DFT results

Q: What does RPBE on r2SCAN geometries give for V on Nb's site in Nb4N3 [I4/mmm] (the lowest of the inequivalent sites)?
A: The V site moment, m(V) is 0.56 Bohr magnetons.